Simulation summary

With r2SCAN, we obtain for cubic Na₃AuO (Pm3̄m) an average electron effective mass of 0.29 m₀.

Calculations on orthorhombic La₂PuO₆ (Immm) with r²SCAN+U yield an energy separation between the spin-up and spin-down valence band maxima of 0.22 eV and an opposite-spin conduction band edge above the CBM of 1.36 eV.

With r2SCAN, we obtain for monoclinic LaCu₂Sn₂ (C2/m) a Drude plasma energy ħΩ_p of 4.58 eV, a v_F,rms of 7.88 ×10⁵ m/s, a product of electrical resistivity ρ and carrier mean free path λ of 19.1 ×10⁻¹⁶ Ω m², a lowest free-carrier plasma energy of 3.84 eV, a max. plasma freq. of 5.16 eV and a ρλ along the most favorable axis of 15.9 ×10⁻¹⁶ Ω m².

With r2SCAN, we obtain for TmMgGa (P-62m) an unscreened Drude plasma energy of 1.81 eV, a lowest principal unscreened plasma frequency of 1.51 eV, a lowest plasmon energy ħω_pl of 13.47 eV, a Q_LSP (−ε′/ε″) at 633 nm of 0.09, a percentage of solar radiation absorbed by an opaque slab of 39 % and a visible light transmittance of a 10 nm film of 17 %.

With r2SCAN, we obtain for tetragonal BaRhIn₅ (P4/mmm) a bulk modulus B of 54 GPa.

With r2SCAN, we obtain for LaIn2Sn2 (Cmcm) a formation enthalpy of -0.40 eV per atom.

Calculations on tetragonal SrRhZnSn₂ (P4/nmm) with r2SCAN yield a number of electrons in occupied 4d states per Rh atom of 8.6, an occupied Rh 4d band centre relative to E_F of -2.31 eV, a number of electrons in occupied 3d states per Zn atom of 10, an occupied Zn 3d band centre relative to E_F of -7.50 eV, a number of electrons in occupied 5s states per Sn atom of 1.5 and an occupied Sn 5s band centre relative to E_F of -7.60 eV.

With r²SCAN shifted to the HSE06 gap, we obtain for trigonal BaCa(OH)₂Cl₂ (P3m1) a long-wavelength refractive index of 1.66, a high-frequency dielectric constant of 2.76, a real part of the complex refractive index at 589 nm of 1.68, a static electronic birefringence of 0.006, a Δn at 589 nm of 0.008 and an Abbe number of 50.

With r2SCAN, we obtain for tetragonal V₂MoCr (P4/mmm) a 450 nm reflectance of 60 %, a 550 nm reflectance of 62 %, a 633 nm reflectance of 59 % and a 650 nm reflectance of 59 %.

Calculations on tetragonal BaZn₂Ga₂ (I4/mmm) with r2SCAN yield a Re(ε) at 633 nm of -10 and an optical dielectric constant (imaginary part, 633 nm) of 13.

Calculations on monoclinic CaAlTaO₅ (P2₁/c) with r2SCAN yield a bandgap (r2SCAN, SOC not included) of 4.49 eV.

With r2SCAN, we obtain for orthorhombic CaIrZn₃ (Cmcm) an imaginary part of the dielectric constant due to interband transitions at 0.5 eV of 94, an imaginary part of the dielectric constant due to interband transitions at 0.75 eV of 58, an imaginary part of the dielectric constant due to interband transitions at 1 eV of 39, an imaginary part of the dielectric constant due to interband transitions at 1.25 eV of 24, an imaginary part of the dielectric constant due to interband transitions at 1.5 eV of 16 and an imaginary part of the dielectric constant due to interband transitions at 2 eV of 13.

With r²SCAN+U, we obtain for trigonal Sr₃CoTi₂O₉ (P3̄m1) a calculated V(∂E_g^dir/∂V) of 0.52 eV, a normalized volume derivative of the magnetic moment, (V/M)(dM/dV) of 2.08 and a bulk modulus of 185 GPa.

With r²SCAN+rVV10, we obtain for K2HfBr2Cl4 (C2/m) an energy offset between the first and second valence bands of 0.00 eV.

Calculations on PbSb2O6 (P-31m) with r2SCAN yield an in-plane (ab) hole effective mass of 0.93 m₀ and a hole effective mass along the c axis of 0.52 m₀.

With HSE06, we obtain for cubic Cs₂Sn₂O₃ (I2₁3) a calculated smallest direct gap of 2.16 eV, a calculated E_g^SOC of 2.05 eV and a calculated lowest direct bandgap including spin-orbit interaction of 2.05 eV.

With r²SCAN+U+rVV10, we obtain for trigonal KAgMoCl₆ (P3̄1c) a Mo–Cl nearest-neighbor distance of 2.41 angstrom, an Ag–Cl nearest-neighbor distance of 2.72 angstrom and a K–Cl nearest-neighbor distance of 3.05 angstrom.

Calculations on orthorhombic Pd₂RhGe (Fmmm) with r2SCAN yield an average QTAIM charge of Pd of -0.20 e, an average QTAIM charge of Rh of -0.18 e and an average QTAIM charge of Ge of 0.57 e.

With r2SCAN, we obtain for hexagonal ThAu₂ (P6/mmm) a Bader volume averaged over Th sites of 21.8 Å3 and a Bader volume averaged over Au sites of 23.2 Å3.

With r²SCAN+U, we obtain for rhombohedral MgCo₂F₆ (R3) a calculated smallest direct gap of 3.66 eV.

Calculations on trigonal AgCoCrF₆ (P3̄1c) with r²SCAN+U yield a J_s of 0.56 T.

With r2SCAN, we obtain for tetragonal Sr₂Zn₃AlGe₄ (P4̄m2) an imaginary part of the dielectric constant due to interband transitions at 0.5 eV of 20, an imaginary part of the dielectric constant due to interband transitions at 0.75 eV of 13, an imaginary part of the dielectric constant due to interband transitions at 1 eV of 12, an imaginary part of the dielectric constant due to interband transitions at 1.25 eV of 11, an imaginary part of the dielectric constant due to interband transitions at 1.5 eV of 12 and an imaginary part of the dielectric constant due to interband transitions at 2 eV of 19.

Calculations on monoclinic Ti₂Ta₃Nb₂ (C2/m) with r2SCAN yield a number of electrons in occupied 3d states per Ti atom of 2.8, an occupied Ti 3d band centre relative to E_F of -1.29 eV, a number of electrons in occupied 5d states per Ta atom of 4.1, an occupied Ta 5d band centre relative to E_F of -1.63 eV, a number of electrons in occupied 4d states per Nb atom of 4.4 and an occupied Nb 4d band centre relative to E_F of -1.65 eV.

With r²SCAN+rVV10, we obtain for Ba2AgAs (R-3m) an in-plane (ab) hole effective mass of 2.2 m₀ and a hole effective mass along the c axis of 3.3 m₀.